DFT results

Calculations on a Ga–F defect pair (Ga<sub>Zr</sub>–F<sub>i</sub>) in monoclinic ZrO<sub>2</sub> (0 charge state, on the oxygen site with 3 zirconium neighbors between 2.05 and 2.16 Å) with r2SCAN yield a Bader charge of O (one atom 3.9 Å from the defect's centre) of -1.34 e, a Bader charge of Zr (one atom 4.0 Å from the defect's centre) of 2.67 e and a Bader charge of Zr (one atom 4.6 Å from the defect's centre) of 2.66 e.
With r2SCAN, we obtain for F on O's site next to Sr on La's site in hexagonal La2O3 (space group P-3m1) (charge 0, on the O site with 6 La at 2.73 Å, atom: O with 3 La at 2.33 to 2.42 Å and 1 Sr at 2.40 Å, 2.4 Å from the defect) a Bader charge of O (ground state) of -1.38 e and a change in the Bader charge of O (from the perfect crystal) of -0.02 e.
With r2SCAN, we obtain for a Ba–Zr defect pair (Ba<sub>Hf</sub>–Zr<sub>Hf</sub>) in baddeleyite-type HfO<sub>2</sub> (in the q = -2 charge state) a Bader charge of O (mean over 2 atoms 3.1 Å from the defect's centre) of -1.30 e, a Bader charge of O (one atom 3.2 Å from the defect's centre) of -1.35 e, a Bader charge of O (one atom 3.5 Å from the defect's centre) of -1.35 e, a Bader charge of O (one atom 3.8 Å from the defect's centre) of -1.36 e, a Bader charge of O (one atom 4.0 Å from the defect's centre) of -1.33 e and a Bader charge of O (one atom 4.1 Å from the defect's centre) of -1.36 e.
With r2SCAN on r2SCAN+rVV10 geometries, we obtain for a surface O atom (bonded to 2 Al, and to W of the adsorbate; level with the adsorbate-free surface's top heavy atom) beside the adsorbed product of the step O-H* + O-WCl4* → (O)2WCl3* + HCl (earlier: WCl5 binds at O-H and loses Cl as HCl) on hydroxylated α-Al2O3(0001), with 15.3 bridging OH per nm² (coverage 0.73 per nm²) (remark: the product may have lower forms) a Bader charge of O (ground state) of -1.34 e and a Bader charge of O (with the core hole, counting its charge) of -0.84 e.
Calculations on an O atom (in C9H24N3O3Zr; bonded to 2 O) of the adsorbed product of the step O-Zr(NEtMe)3* + O3 → O-Zr(NEtMe)2(NMeCHMe-OOOH)* (earlier: Zr(NEtMe)4 binds at O-H and loses NEtMe as HNEtMe) on (101) surface of α-cristobalite SiO<sub>2</sub> with a single-silanol density of 4.9 nm⁻² (surface coverage 0.61 nm⁻²) with r2SCAN on r2SCAN+rVV10 geometries (remark: the product may have lower forms) yield a Bader charge of O (ground state) of -0.06 e.
With r2SCAN, we obtain for C on O's site next to Ga on Hf's site in HfZrO4 (space group Pc) (polar orthorhombic phase, Hf and Zr in alternate (001) planes, charge +3, on the O site with 2 Zr at 2.04 to 2.16 Å and 1 Hf at 2.13 Å, atom: O with 1 C at 1.43 Å, 1 Zr at 2.14 Å and 1 Hf at 2.26 Å, 1.4 Å from the defect) a Bader charge of O (ground state) of -1.28 e and a change in the Bader charge of O (from the perfect crystal) of 0.06 e.
Calculations on a surface O atom (bonded to Mo of the adsorbate; accepting an H bond from O; 1.6 Å above the adsorbate-free surface's top heavy atom) beside reacted MoF6 (split into F5MoO (with O from the slab, on Ga) and F (on Ga)) on hydroxylated (010) surface of β-Ga<sub>2</sub>O<sub>3</sub> with OH densities of 5.8 nm⁻² (terminal) and 5.8 nm⁻² (bridging) (surface coverage 0.73 nm⁻²) with r2SCAN on r2SCAN+rVV10 geometries (remark: other products may be lower) yield a Bader charge of O (ground state) of -0.83 e and a Bader charge of O (with the core hole, counting its charge) of -0.55 e.
Calculations on a surface O atom (bonded to H and Zn, and to In of the adsorbate; donating an H bond to O; 0.6 Å above the adsorbate-free surface's top heavy atom) beside the adsorbed product of the step O-H* + In(NMe2)3 → O-In(NMe2)2* + HNMe2 on hydroxyl-terminated wurtzite ZnO(0001) with bridging OH at a surface density of 5.6 nm⁻² (surface coverage 0.92 nm⁻²) with r2SCAN on r2SCAN+rVV10 geometries (remark: the slab has an unscreened polarization field; the product may have lower forms) yield a Bader charge of O (ground state) of -1.33 e and a Bader charge of O (with the core hole, counting its charge) of -0.88 e.